DFT results

Ni5Pt2Fe3(110) surface (P4/mmm), d_slab = 7.3 Å / HSE06 (remark: doubtful: the run may have ended in a false, metastable or unconverged electronic or spin state) / work function φ 4.5 eV
Co2Zr2Sc3, film with its surfaces parallel to the (001) planes, ~15 Å thick, indexed on the ordered crystal's axes, outermost Sc replaced by Lu / r²SCAN / theoretical bandgap energy 0.0 eV
LaCaPTe(11-20) surface (R3m), d_slab = 15.1 Å / LDA (remark: doubtful: it includes the strain energy of another functional's geometry) / surface energy γ 1.0 J/m2
Ga5As3Te3 (Pmm2), neutral missing tellurium atom (3-fold site), 66-site supercell, all Δμ = 0 relative to the elemental phases / LDA (remark: doubtful: it includes the strain energy of another functional's geometry) / E_f 2.4 eV
Zn2HgCd2Se5 (R3m) / HISS / theoretical minimum direct energy gap 1.416 eV / hole eff. mass (directional harmonic avg.) 0.304 m_0
MnTa(110) surface (Pm-3m), d_slab = 10.7 Å / r²SCAN / mean nearest-neighbor separation 2.580 Å / vertical distance between the film's topmost and bottommost nuclei 8.602 Å / minimum interatomic distance 2.503 Å
palmierite-type Ba3P2O8, scandium replacing barium (6-fold site), 16.7% Sc-doped / PBE0-1/3 (remark: doubtful: the cells may differ in a second way, such as a distortion that only some of them made, so their differences needn't come from the stated change) / theoretical maximum bandgap in the neighbourhood of the Fermi energy 4.710 eV / theoretical HOMO-LUMO gap 3.829 eV / largest atomic spin magnetic moment 0.706 Bohr magnetons
Ti5C3P2 (R-3m) / LDA / electronic DOS in a window of about ±0.4 eV centered on the Fermi energy 0.433 states/eV per atom